{"compound": "MgCoO3 (0001)", "space_group": "R-3", "system": "9.0 Å film", "method": "r²SCAN+rVV10", "remark": "doubtful: it includes the strain energy of another functional's geometry", "specific surface energy [J/m2]": 1.13}
{"compound": "Ca3Al2Si2 (010)", "space_group": "Immm", "system": "4.5 Å film", "method": "CHGNet 0.3.0 (machine-learned potential)", "specific surface energy [J/m2]": 0.53}
{"compound": "CrRh2 (001)", "space_group": "I4/mmm", "system": "11.0 Å film", "method": "vdW-DF-C09", "remark": "doubtful: it includes the strain energy of another functional's geometry", "specific surface energy [J/m2]": 2.65}
{"compound": "zircon-type ScVO4", "space_group": "I41/amd", "system": "(110) surface, 7.2 Å film", "method": "DFT (PBEsol)", "specific surface energy [J/m2]": 0.77}
{"compound": "Ti2TaNi2Al5", "space_group": "P4/mbm", "system": "(100) surface, 17.2 Å film", "method": "PET-OMat-S (machine-learned potential)", "specific surface energy [J/m2]": 1.59}
{"compound": "BaRhIrSn2 (100)", "space_group": "P4/nmm", "system": "6.9 Å film", "method": "DFT (PBEsol)", "specific surface energy [J/m2]": 0.97}
{"compound": "BaPt4Al4 (001)", "space_group": "I4/m", "system": "9.2 Å film", "method": "r2SCAN meta-GGA", "specific surface energy [J/m2]": 1.20}
{"compound": "CuInSn (101)", "space_group": "P42/mmc", "system": "7.3 Å film", "method": "HSE06 hybrid DFT", "remark": "doubtful: it includes the strain energy of another functional's geometry", "specific surface energy [J/m2]": 0.62}
{"compound": "V5Pd (100)", "space_group": "C2/m", "system": "17.7 Å film", "method": "SevenNet-l3i5 (machine-learned potential)", "specific surface energy [J/m2]": 2.92}
{"compound": "Ba2AuN (11-20)", "space_group": "R-3m", "system": "10.0 Å film", "method": "WC", "remark": "doubtful: it includes the strain energy of another functional's geometry", "specific surface energy [J/m2]": 0.73}
{"compound": "VNiGa (110)", "space_group": "I4mm", "system": "3.8 Å film", "method": "HSE06 hybrid DFT", "remark": "doubtful: it includes the strain energy of another functional's geometry", "specific surface energy [J/m2]": 1.84}
{"compound": "MgPbSe2 (100)", "space_group": "C2/m", "system": "10.1 Å film", "method": "HSE06 hybrid DFT", "specific surface energy [J/m2]": 0.65}
{"compound": "beta-ZnMoO4 (001)", "system": "9.7 Å film", "method": "DFT-LDA", "remark": "doubtful: it includes the strain energy of another functional's geometry", "specific surface energy [J/m2]": 1.34}
{"compound": "ZrNb2N (101)", "space_group": "P4/nmm", "system": "9.4 Å film", "method": "r2SCAN meta-GGA", "specific surface energy [J/m2]": 2.46}
{"compound": "LaCoN3 (010)", "space_group": "C2/m", "system": "6.0 Å film", "method": "DFT (PBEsol)", "specific surface energy [J/m2]": 0.85}
{"compound": "TiIn2 (100)", "space_group": "Cmmm", "system": "4.2 Å film", "method": "DFT (PBEsol)", "specific surface energy [J/m2]": 1.17}
{"compound": "NaTl2CrCl6 (11-20)", "space_group": "P-3m1", "system": "13.8 Å film", "method": "PET-OMat-S (machine-learned potential)", "specific surface energy [J/m2]": 0.07}
{"compound": "Y5CuIn4 (110)", "space_group": "P4/mmm", "system": "9.9 Å film", "method": "r2SCAN meta-GGA", "specific surface energy [J/m2]": 0.95}
{"compound": "RuPdAs (110)", "space_group": "F-43m", "system": "8.1 Å film", "method": "HSEsol+SOC", "remark": "doubtful: it includes the strain energy of another functional's geometry", "specific surface energy [J/m2]": 1.67}
{"compound": "D022 WNi3 (100)", "system": "7.1 Å film", "method": "DFT (PBEsol)", "specific surface energy [J/m2]": 3.02}
{"compound": "Rh2Cu5", "space_group": "C2/c", "system": "(001) surface, 10.0 Å film", "method": "PET-OMat-S (machine-learned potential)", "specific surface energy [J/m2]": 1.98}
{"compound": "LaRuSn (001)", "space_group": "C2/m", "system": "14.9 Å film", "method": "r2SCAN meta-GGA", "specific surface energy [J/m2]": 0.80}
{"compound": "ScHfGe4", "space_group": "Amm2", "system": "(110) surface, 8.0 Å film", "method": "vdW-DF3-opt2", "remark": "doubtful: it includes the strain energy of another functional's geometry", "specific surface energy [J/m2]": 1.46}
{"compound": "WPtNi2", "space_group": "I-4m2", "system": "(100) surface, 5.5 Å film", "method": "DFT (PBEsol)", "specific surface energy [J/m2]": 3.05}
{"compound": "ScNbC2 (11-20)", "space_group": "P63/mmc", "system": "6.4 Å film", "method": "r²SCAN+rVV10", "remark": "doubtful: it includes the strain energy of another functional's geometry", "specific surface energy [J/m2]": 3.00}
{"compound": "Th2NBiO (100)", "space_group": "I-4m2", "system": "6.1 Å film", "method": "r2SCAN meta-GGA", "remark": "doubtful: it includes the strain energy of another functional's geometry", "specific surface energy [J/m2]": 1.39}
{"compound": "SrAuBi (11-20)", "space_group": "P-6m2", "system": "14.3 Å film", "method": "DFT (PBEsol)", "specific surface energy [J/m2]": 0.65}
{"compound": "Rb2CrCl4 (100)", "space_group": "I4/mmm", "system": "9.9 Å film", "method": "r²SCAN+rVV10", "remark": "doubtful: it includes the strain energy of another functional's geometry", "specific surface energy [J/m2]": 0.28}
{"compound": "Ta3W4Mo2 (0001)", "space_group": "P-3m1", "system": "16.5 Å film", "method": "WC", "remark": "doubtful: it includes the strain energy of another functional's geometry", "specific surface energy [J/m2]": 3.51}
{"compound": "CoPt2", "space_group": "Cmcm", "system": "(001) surface, 3.8 Å film", "method": "r2SCAN meta-GGA", "remark": "doubtful: it includes the strain energy of another functional's geometry", "specific surface energy [J/m2]": 2.14}
{"compound": "LaNiIn (10-10)", "space_group": "P-62m", "system": "12.8 Å film", "method": "HSE06 hybrid DFT", "remark": "doubtful: it includes the strain energy of another functional's geometry", "specific surface energy [J/m2]": 1.11}
{"compound": "Ba2O (100)", "space_group": "P4/nmm", "system": "5.1 Å film", "method": "MS-PBEl", "remark": "doubtful: it includes the strain energy of another functional's geometry", "specific surface energy [J/m2]": 0.18}